La0.25Sr0.75Rh2Ge2 (space group I4/mmm), random alloy by r2SCAN => ΔE_f -0.9 eV/atom
Hg2ZnS3 (space group Cmc21), antisite S on the Hg sublattice by r²SCAN with HSE06 band edges (remark: further charges may be stable) => number of unpaired electrons in the +2 charge state 0.00, number of unpaired electrons in the +1 charge state 1, number of unpaired electrons in the 0 charge state 0.00
columbite-type nickel metavanadate, (110) facet, terminated by O over O and NiV, from the bulk band edges by HSE06 => ionization potential 9.0 eV
Mn3PS8 (space group R-3m) by HSE06 => calculated monolayer bandgap E_g 0.27 eV
Al3.5In0.5C3 (space group R-3m), statistically disordered mixed crystal by r2SCAN => heat of mixing 48.4 meV per atom, regular solution parameter Ω 0.774 eV per shared site, crystal density 3.68 g/cm^3, excess volume relative to Vegard's law 0.3 %
bixbyite yttrium oxide, pair made of an Y monovacancy and Ge substituting for Y by HSE06 => binding energy E_b (Fermi energy at mid-gap, positive = bound) 1.28 eV
CaSb10O10S6 (space group C2/c), (001) surface, ending in O over S by r2SCAN => onset of empty surface states below the bulk CB edge 0.10 eV, mean in-plane tensile surface stress -0.2 N/m
CaAl2Si2-type BaCd2As2, Er substituting for Cd, in the growth regime where the defect forms most readily by r²SCAN+rVV10 with HSE06 band edges => defect formation energy at the valence band maximum (q = +1) 0.15 eV, defect formation energy at the valence band maximum (q = 0) 1.13 eV